{"compound": "quadruple perovskite BiMn7O12", "space_group": "Cm", "method": "PBEsol", "average DOS within approximately ±0.4 eV of the Fermi level [states/eV per atom]": 0.461, "spin polarization near EF [%]": -25.04, "max. atomic spin moment ms [Bohr magnetons]": 3.417}
{"compound": "scandium platinum copper silicide (Sc2Pt3CuSi4)", "space_group": "P-4m2", "system": "neutral platinum-on-scandium antisite (Pt_Sc), 40-atom cell", "method": "r²SCAN", "average DOS within approximately ±0.4 eV of the Fermi level [states/eV per atom]": 0.373}
{"compound": "Y4Au3Zn", "space_group": "P4/mmm", "system": "Ni substituting for Zn, 1 in 4", "method": "r²SCAN+rVV10", "average DOS within approximately ±0.4 eV of the Fermi level [states/eV per atom]": 0.581}
{"compound": "lithium iron cobalt oxide (Li4Fe3CoO8)", "space_group": "C2/m", "method": "LDA+U", "average DOS within approximately ±0.4 eV of the Fermi level [states/eV per atom]": 0.163, "spin polarization near EF [%]": 22.62, "max. atomic spin moment ms [Bohr magnetons]": 4.229}
{"compound": "intermetallic GaAl5", "space_group": "P-3m1", "system": "substitutional indium impurity at the gallium site (In_Ga), 1 in 4", "method": "MS2", "average DOS within approximately ±0.4 eV of the Fermi level [states/eV per atom]": 0.407}
{"compound": "tantalum niobium silicide (TaNb2Si6)", "space_group": "C222", "method": "PBEsol", "average DOS within approximately ±0.4 eV of the Fermi level [states/eV per atom]": 0.320}
{"compound": "ruthenium cobalt silicide (Ru3Co5Si8)", "space_group": "R3", "system": "substitutional gallium impurity at the cobalt site (Ga_Co) (next to 7 Si), 1 in 10", "method": "r²SCAN", "average DOS within approximately ±0.4 eV of the Fermi level [states/eV per atom]": 0.346, "spin polarization near EF [%]": -26.63, "total magnetization of the cell [Bohr magnetons]": 2.26, "max. atomic spin moment ms [Bohr magnetons]": 0.612}
{"compound": "ordered Hf0.5Zr0.5Zn2", "space_group": "F-43m", "system": "substitutional yttrium impurity at the hafnium site (Y_Hf), 1 in 4", "method": "r²SCAN-L", "average DOS within approximately ±0.4 eV of the Fermi level [states/eV per atom]": 0.928}
{"compound": "Cr3Si-type Nb3Pt", "system": "substitutional lead impurity at the niobium site (Pb_Nb), 16.7% Pb", "method": "PBEsol", "average DOS within approximately ±0.4 eV of the Fermi level [states/eV per atom]": 0.865}
{"compound": "GeSi8C3", "space_group": "Pmm2", "method": "GFN1-xTB (tight binding)", "average DOS within approximately ±0.4 eV of the Fermi level [states/eV per atom]": 0.137}
{"compound": "Ni6InSn", "space_group": "P-6m2", "system": "neutral C interstitial, 24-atom cell", "method": "HSE12s", "average DOS within approximately ±0.4 eV of the Fermi level [states/eV per atom]": 0.369}
{"compound": "BaPtAl2", "space_group": "R3m", "system": "neutral Al vacancy (site 2 of 2), 32-atom cell", "method": "r²SCAN", "average DOS within approximately ±0.4 eV of the Fermi level [states/eV per atom]": 0.612}
{"compound": "ordered PtSe1.2Te0.8", "space_group": "P3m1", "system": "substitutional phosphorus impurity at the selenium site (P_Se) (site 4 of 6), 1 in 18", "method": "rev-vdW-DF2", "average DOS within approximately ±0.4 eV of the Fermi level [states/eV per atom]": 0.289}
{"compound": "intermetallic Sr5Pd2Ag", "space_group": "Fmmm", "system": "neutral silver-on-palladium antisite (Ag_Pd), 32-atom cell", "method": "PBEsol", "remark": "doubtful: it relaxed to a cell whose proportions differ from the given one's by over 8%", "average DOS within approximately ±0.4 eV of the Fermi level [states/eV per atom]": 0.621}
{"compound": "intermetallic BaPd2Au4", "space_group": "I4/mmm", "system": "neutral vacant barium site (Va_Ba), 28-atom cell", "method": "PBEsol", "remark": "doubtful", "average DOS within approximately ±0.4 eV of the Fermi level [states/eV per atom]": 0.488}
{"compound": "Sc8SiAs3Te4", "space_group": "R-3m", "system": "neutral vacant arsenic site (Va_As), 32-atom cell", "method": "PBEsol", "average DOS within approximately ±0.4 eV of the Fermi level [states/eV per atom]": 0.447}
{"compound": "Pa3As4", "space_group": "I-43d", "system": "neutral As interstitial, 28-atom cell", "method": "rMS-RPBEl", "average DOS within approximately ±0.4 eV of the Fermi level [states/eV per atom]": 1.361}
{"compound": "Ba3SrAg", "space_group": "Pm-3m", "system": "Pd substituting for Ag, 25% Pd", "method": "PBEsol", "average DOS within approximately ±0.4 eV of the Fermi level [states/eV per atom]": 1.081}
{"compound": "Hf2IrSi2", "space_group": "C2/m", "system": "Al substituting for Si, 1 in 12", "method": "r²SCAN", "average DOS within approximately ±0.4 eV of the Fermi level [states/eV per atom]": 0.319}
{"compound": "Sc5AsSe4", "space_group": "Immm", "system": "neutral arsenic-on-selenium antisite (As_Se) (site 1 of 2), 30-atom cell", "method": "HSE06", "average DOS within approximately ±0.4 eV of the Fermi level [states/eV per atom]": 0.430}
{"compound": "intermetallic Mn3Fe4", "space_group": "R3", "system": "substitutional platinum impurity at the iron site (Pt_Fe) (site 2 of 2), 1 in 20", "method": "r²SCAN", "remark": "doubtful: two programs disagree under PBEsol", "average DOS within approximately ±0.4 eV of the Fermi level [states/eV per atom]": 0.798, "spin polarization near EF [%]": -32.75, "total magnetization of the cell [Bohr magnetons]": 58.2}
{"compound": "lanthanum palladium zinc silicide (LaPdZn2Si)", "space_group": "Imm2", "system": "substitutional indium impurity at the silicon site (In_Si), 20% In", "method": "rev-vdW-DF2", "average DOS within approximately ±0.4 eV of the Fermi level [states/eV per atom]": 0.512}
{"compound": "BaAgCuSb2", "space_group": "P4/nmm", "system": "neutral Sb vacancy (5-fold site), 30-atom cell", "method": "r²SCAN+SOC", "average DOS within approximately ±0.4 eV of the Fermi level [states/eV per atom]": 0.333}
{"compound": "YRu2Zn2C", "space_group": "P4/mmm", "system": "neutral Zn interstitial, 24-atom cell", "method": "HSE06", "average DOS within approximately ±0.4 eV of the Fermi level [states/eV per atom]": 0.282}